formula; space group; method; average interband dielectric loss factor ε″ over the 800–2500 nm band
YIr3P2 (yttrium iridium phosphide); No. 12; r2SCAN; 18